Calculations on a Li_Te⁰ center (next to 2 Bi, 3 Li and 1 Y) in Bi1 Li2 Te4 Y1 (space group P2/m) (32-atom cell) with r2SCAN yield a mean radial displacement of the defect's first coordination shell (positive outward) of 0.073 angstrom and a largest displacement magnitude among host-lattice atoms of 0.902 angstrom.

With r2SCAN, we obtain for a Vac_Cu⁰ center (site 1 of 3) in Cu9 In2 Sc1 (space group C2/m) (36-atom cell) a mean radial displacement of the defect's first coordination shell (positive outward) of -0.035 angstrom and a largest displacement magnitude among host-lattice atoms of 0.043 angstrom.

Calculations on a Vac_O⁰ center in Fe1 La2 O6 Zn1 (space group R3̄) (40-atom cell) with r2SCAN yield a mean radial displacement of the defect's first coordination shell (positive outward) of 0.065 angstrom and a largest displacement magnitude among host-lattice atoms of 0.636 angstrom.

Calculations on a Vac_O⁰ center in MnS₂O₆F₂ (manganese(II) fluorosulfate) (space group P3̄) (33-atom cell) with r2SCAN+rVV10 yield a mean radial displacement of the defect's first coordination shell (positive outward) of -0.284 angstrom and a largest displacement magnitude among host-lattice atoms of 0.506 angstrom.

With r2SCAN, we obtain for a neutral In vacancy (site 1 of 2) in Ni6In2SnSb (space group Pmm2) (30-atom cell) a mean radial displacement of the defect's first coordination shell (positive outward) of 0.055 angstrom and a largest displacement magnitude among host-lattice atoms of 0.492 angstrom.

With r2SCAN, we obtain for an Y_Ca⁰ center in Ca1 Ge2 Pd5 Y1 (space group P4/mmm) (36-atom cell) a mean radial displacement of the defect's first coordination shell (positive outward) of -0.020 angstrom and a largest displacement magnitude among host-lattice atoms of 0.025 angstrom.

Calculations on a Vac_O⁰ center (site 2 of 5) in La1 Mn2 O7 Sr2 (space group I4mm) (48-atom cell) with r2SCAN yield a mean radial displacement of the defect's first coordination shell (positive outward) of 0.074 angstrom and a largest displacement magnitude among host-lattice atoms of 0.126 angstrom.

With r2SCAN, we obtain for a Vac_Zn⁰ center in Ba1 Ca1 S3 Zn1 (space group Cmcm) (36-atom cell) a mean radial displacement of the defect's first coordination shell (positive outward) of 0.038 angstrom and a largest displacement magnitude among host-lattice atoms of 0.144 angstrom.

With r2SCAN, we obtain for an As_S⁰ center in Ag1 As1 S1 (space group Pnma) (48-atom cell) a mean radial displacement of the defect's first coordination shell (positive outward) of 0.028 angstrom and a largest displacement magnitude among host-lattice atoms of 0.102 angstrom.

Calculations on a Vac_Ga⁰ center (site 4 of 4) in Al3 Ga4 N7 (space group Cm) (28-atom cell) with r2SCAN yield a mean radial displacement of the defect's first coordination shell (positive outward) of 0.178 angstrom and a largest displacement magnitude among host-lattice atoms of 0.204 angstrom.

Calculations on a Ge_Zr⁰ center (4-fold site) in Ge1 O8 Zr3 (space group I4̄2m) (24-atom cell) with r2SCAN yield a mean radial displacement of the defect's first coordination shell (positive outward) of -0.242 angstrom and a largest displacement magnitude among host-lattice atoms of 0.312 angstrom.

Calculations on a neutral O vacancy (site 2 of 2) in PtNi3O6 (space group R3) (40-atom cell) with r2SCAN yield a mean radial displacement of the defect's first coordination shell (positive outward) of 0.008 angstrom and a largest displacement magnitude among host-lattice atoms of 0.096 angstrom.

With r2SCAN, we obtain for a Vac_As⁰ center (site 3 of 3) in As3 Ga1 In4 P2 (space group P1) (30-atom cell) a mean radial displacement of the defect's first coordination shell (positive outward) of -0.222 angstrom and a largest displacement magnitude among host-lattice atoms of 0.565 angstrom.

Calculations on a neutral Ca-on-Sn antisite in Ca4SnP (space group P4/mmm) (24-atom cell) with r2SCAN yield a mean radial displacement of the defect's first coordination shell (positive outward) of 0.220 angstrom and a largest displacement magnitude among host-lattice atoms of 0.224 angstrom.

With r2SCAN, we obtain for a Vac_Sb⁰ center (5-fold site) in Pd4 Sb3 Sn1 Sr2 (space group P4̄m2) (30-atom cell) a mean radial displacement of the defect's first coordination shell (positive outward) of 0.300 angstrom and a largest displacement magnitude among host-lattice atoms of 0.369 angstrom.

With r2SCAN, we obtain for a Vac_Sr⁰ center in Ag1 Pt3 Sn4 Sr2 (space group P4̄m2) (30-atom cell) a mean radial displacement of the defect's first coordination shell (positive outward) of -0.018 angstrom and a largest displacement magnitude among host-lattice atoms of 0.102 angstrom.

With r2SCAN, we obtain for a Vac_Ga⁰ center in Ga2 Rh1 Sc3 (space group P4/mmm) (24-atom cell) (remark: doubtful: the result may have an error that comes from the set-up or the analysis) a mean radial displacement of the defect's first coordination shell (positive outward) of -0.030 angstrom.

Calculations on a Se_Hg⁰ center in spinel mercury chromium selenide (28-atom cell) with r2SCAN yield a mean radial displacement of the defect's first coordination shell (positive outward) of 0.031 angstrom and a largest displacement magnitude among host-lattice atoms of 0.074 angstrom.

With r2SCAN, we obtain for a neutral Te vacancy (site 4 of 5) in Zn6SeTe5 (space group Pm) (24-atom cell) a mean radial displacement of the defect's first coordination shell (positive outward) of -0.301 angstrom and a largest displacement magnitude among host-lattice atoms of 1.977 angstrom.

Calculations on a Vac_Sn⁰ center in Cr2 Sn1 Te4 (space group I4₁/amd) (28-atom cell) with r2SCAN yield a mean radial displacement of the defect's first coordination shell (positive outward) of -0.088 angstrom and a largest displacement magnitude among host-lattice atoms of 0.109 angstrom.

With r2SCAN, we obtain for a Vac_Ir⁰ center in Ir2 La1 O6 (space group P3̄1m) (27-atom cell) a mean radial displacement of the defect's first coordination shell (positive outward) of 0.207 angstrom and a largest displacement magnitude among host-lattice atoms of 0.242 angstrom.

With r2SCAN, we obtain for a Vac_Tl⁰ center in O3 Sb1 Tl1 (space group R3̄) (30-atom cell) a mean radial displacement of the defect's first coordination shell (positive outward) of 0.031 angstrom and a largest displacement magnitude among host-lattice atoms of 0.118 angstrom.

Calculations on a Vac_Sb⁰ center (site 5 of 7) in Ga6 In1 Sb7 (space group P1) (28-atom cell) with r2SCAN (remark: doubtful: a label or description may not fit the structure that was computed) yield a mean radial displacement of the defect's first coordination shell (positive outward) of -0.806 angstrom.

With r2SCAN, we obtain for a Vac_Ge⁰ center in Ge1 Rh2 Si1 Sr1 (space group I4mm) (25-atom cell) a mean radial displacement of the defect's first coordination shell (positive outward) of 0.046 angstrom and a largest displacement magnitude among host-lattice atoms of 0.135 angstrom.

With r2SCAN, we obtain for a Vac_Y⁰ center in Mg2 Pd4 Sn1 Y1 (space group R3̄m) (32-atom cell) a mean radial displacement of the defect's first coordination shell (positive outward) of -0.017 angstrom and a largest displacement magnitude among host-lattice atoms of 0.145 angstrom.

Calculations on a Ru_Al⁰ center (next to 8 Al, 4 Co, 1 Cu and 1 Ru) in Al3 Co3 Cu1 Ru1 (space group P4mm) (32-atom cell) with r2SCAN yield a mean radial displacement of the defect's first coordination shell (positive outward) of 0.000 angstrom and a largest displacement magnitude among host-lattice atoms of 0.141 angstrom.

With r2SCAN, we obtain for a neutral Al vacancy (12-fold site) in YAg4Al8 (space group C2/m) (26-atom cell) a mean radial displacement of the defect's first coordination shell (positive outward) of -0.073 angstrom and a largest displacement magnitude among host-lattice atoms of 0.353 angstrom.

Calculations on a Vac_Mg⁰ center in Ca4 H14 Mg3 (space group P31m) (63-atom cell) with r2SCAN yield a mean radial displacement of the defect's first coordination shell (positive outward) of -0.249 angstrom and a largest displacement magnitude among host-lattice atoms of 1.312 angstrom.

With r2SCAN, we obtain for a Vac_Te⁰ center (next to 1 Be) in Be1 Cd4 Te5 (space group Imm2) (30-atom cell) (remark: doubtful: the result may have an error that comes from the set-up or the analysis) a mean radial displacement of the defect's first coordination shell (positive outward) of 0.629 angstrom.

Calculations on a Vac_Y⁰ center (next to 2 Ca and 10 Y) in Ca1 Y8 (space group I4/mmm) (27-atom cell) with r2SCAN yield a mean radial displacement of the defect's first coordination shell (positive outward) of 0.023 angstrom and a largest displacement magnitude among host-lattice atoms of 0.356 angstrom.

With r2SCAN, we obtain for a Vac_Se⁰ center in Pb3 S2 Se2 Sn1 (space group Cmmm) (32-atom cell) a mean radial displacement of the defect's first coordination shell (positive outward) of -0.124 angstrom and a largest displacement magnitude among host-lattice atoms of 0.326 angstrom.

With r2SCAN, we obtain for a Vac_Te⁰ center (site 3 of 7) in Cd1 Se1 Te7 Zn7 (space group Pm) (32-atom cell) a mean radial displacement of the defect's first coordination shell (positive outward) of -0.100 angstrom and a largest displacement magnitude among host-lattice atoms of 1.277 angstrom.